Simulation summary

## the aqueous cleavage of the Zr-O bond of Zr(OH)3-OZr(OH)3 (a cluster model of ZrO2) by H3PO4, 3 further explicit waters, etchant at 1 mol/L, an alternative to the lowest path found, a path on which the metal first binds the new group
LC-ωPBE-D3(BJ)/SMD//B3LYP-D4 results
remark: this method missed its lab check; the metal has fewer neighbors than in many solids, so may react far more easily than its film; the metal may hold too few waters; ωB97M-V's barriers on metals are below measured ones; forms with a further bridge, which can be much lower, were left out
Gibbs energy of activation at 25 °C taken as the largest increase from the reactants or any preceding minimum: 58.3 kJ/mol

## aqueous Si–Ge hydrolysis (cluster: SiH(OH)2-GeH3, model for: SiGe, reagent: H2O, assisting species: H3PO4), 3 added explicit waters, c(etchant) = 1 mol/L, associative path instead of the lowest path located
ωB97M-V/C-PCM//B3LYP-D4 results
remark: this method missed its lab check; ωB97M-V's barriers for Ge and SiGe are far above those from measured etch rates
Gibbs energy of activation at 25 °C taken as the largest increase from the reactants or any preceding minimum: 85.7 kJ/mol

## the aqueous cleavage of the Si-O bond of Si(OH)3-OB(OH)2 (a cluster model of borosilicate glass) by H2PO4⁻, 3 further explicit waters, etchant at 1 mol/L, associative path
LC-ωPBE-D3(BJ)/SMD//B3LYP-D4 results
remark: this method missed its lab check
Gibbs energy of activation at 25 °C taken as the largest increase from the reactants or any preceding minimum: 49.4 kJ/mol
lg(k/s⁻¹) per bond from Eyring theory at 25 °C and c(etchant) = 1 mol/L: 4.1

## the aqueous cleavage of the Si-Si bond of SiH(SiH3)(OH)-SiH3 (a cluster model of silicon) by F⁻ with NH4⁺, 3 further explicit waters, etchant at 1 mol/L, its parts already together, an alternative to the lowest path found, associative path
LC-ωPBE-D3(BJ)/SMD//B3LYP-D4 results
remark: this method missed its lab check
Gibbs energy of activation at 25 °C taken as the largest increase from the reactants or any preceding minimum: 85.0 kJ/mol

## Si-O bond-breaking step in wet etching of Al silicate by aqueous HF plus H3O⁺ (cluster model SiF3-OAl(OH)2(H2O)), associative route in 1 M pre-associated etchant with 3 extra explicit solvent waters
ωB97M-V/SMD//B3LYP-D4 results
remark: this method missed its lab check; the metal has fewer neighbors than in many solids, so may react far more easily than its film; the metal may hold too few waters; forms with a further bridge, which can be much lower, were left out
Gibbs energy of activation at 25 °C taken as the largest increase from the reactants or any preceding minimum: 46.6 kJ/mol
per-bond log10 TST rate (rate in s⁻¹) for 1 M preassociated etchant at T = 25 °C: 4.6

## aqueous cleavage of the Si-O bond of SiH-O at a corner of the cage Si4O6, whose other corners bear H (a cluster model of hydrogen silsesquioxane) by F⁻, microsolvated by 3 extra waters, 1 mol/L etchant, associative route
r²SCAN-D4/SMD//B3LYP-D4 results
remark: this method missed its lab check; rough, as its top isn't a saddle
Gibbs energy of activation at 25 °C taken as the largest increase from the reactants or any preceding minimum: 36.1 kJ/mol
lg(k/s⁻¹) per bond from Eyring theory at 25 °C and c(etchant) = 1 mol/L: 6.5

## the aqueous cleavage of the Si-O bond of SiF3-OZr(OH)3 (a cluster model of a silicate of Zr) by water (helped by H3PO4), 3 further explicit waters, etchant at 1 mol/L, associative path
ωB97M-V/C-PCM//B3LYP-D4 results
remark: this method missed its lab check; the metal has fewer neighbors than in many solids, so may react far more easily than its film; the metal may hold too few waters; forms with a further bridge, which can be much lower, were left out
effective activation Gibbs energy at 25 °C (maximum rise above the lowest preceding minimum, reactants and off-path minima included): 36.8 kJ/mol
lg(k/s⁻¹) per bond from Eyring theory at 25 °C and c(etchant) = 1 mol/L: 6.3

## aqueous oxidation of the Ge-H bond in GeH3-H by H2O2 with NH3, one-step oxidation mechanism, with 3 additional explicit waters, etchant as a preformed complex at 1 M
ωB97M-V/C-PCM//B3LYP-D4 results
remark: this method missed its lab check; B3LYP-D4 and ωB97M-V disagree, so the saddle may be misplaced; probably too high, as this functional overestimates saddles with a long O-O bond; ωB97M-V's barriers for Ge and SiGe are far above those from measured etch rates
Gibbs energy of activation at 25 °C taken as the largest increase from the reactants or any preceding minimum: 179.1 kJ/mol
per-bond log10 TST rate (rate in s⁻¹) for 1 M preassociated etchant at T = 25 °C: -18.6

## Ge–H bond of GeH(SiH3)2–H, a SiGe cluster model, cleaved by F⁻ with NH4⁺ in water, 3 extra explicit H2O, [preassociated etchant] = 1 M, direct route, no adduct
ωB97M-V/SMD//B3LYP-D4 results
remark: this method missed its lab check; ωB97M-V's barriers for Ge and SiGe are far above those from measured etch rates
Gibbs energy of activation at 25 °C taken as the largest increase from the reactants or any preceding minimum: 147.0 kJ/mol
per-bond log10 TST rate (rate in s⁻¹) for 1 M preassociated etchant at T = 25 °C: -13.0

## Ti–O cleavage reaction TiF3–OSi(OH)3 + HF + H3O⁺ in water (titanium silicate cluster model), microsolvated by 3 additional H2O, c(preassociated etchant) = 1 mol/L, entering ligand first adds to the metal center
r²SCAN-D4/SMD//B3LYP-D4 results
remark: this method missed its lab check; the metal has fewer neighbors than in many solids, so may react far more easily than its film; the metal may hold too few waters; ωB97M-V's barriers on metals are below measured ones; forms with a further bridge, which can be much lower, were left out
Gibbs energy of activation at 25 °C taken as the largest increase from the reactants or any preceding minimum: 31.3 kJ/mol
per-bond log10 TST rate (rate in s⁻¹) for 1 M preassociated etchant at T = 25 °C: 7.3

## reaction of the Cl⁻ anion with WO2(OH)–OWO2OH (model compound for WO3) that cleaves the W–O linkage in water, 3 additional explicit water molecules, 1 M etchant, alternative to the lowest pathway found, incoming group binds to the metal first
r²SCAN-D4/SMD//B3LYP-D4 results
remark: this method missed its lab check; the metal has fewer neighbors than in many solids, so may react far more easily than its film; the metal may hold too few waters; ωB97M-V's barriers on metals are below measured ones; forms with a further bridge, which can be much lower, were left out
Gibbs energy of activation at 25 °C taken as the largest increase from the reactants or any preceding minimum: 46.5 kJ/mol

## aqueous reaction of water with the SiO2 model cluster Si(OH)2F-OSiH3 that breaks the Si–O bond, associative route in pure H₂O, 2 explicit waters in addition to the reactants
ωB97M-V/C-PCM//B3LYP-D4 results
remark: this method missed its lab check
Gibbs energy of activation at 25 °C taken as the largest increase from the reactants or any preceding minimum: 70.0 kJ/mol
base-10 logarithm of the per-bond Eyring rate (s⁻¹) in neat water at 25 °C: 0.5